First-principles data

Calculations on TiMoN (space group I41md) (+2.4% uniaxial strain along [100], other dimensions held) with SCAN yield a density of states within about 0.2 eV of the Fermi level of 0.792 states/eV per atom.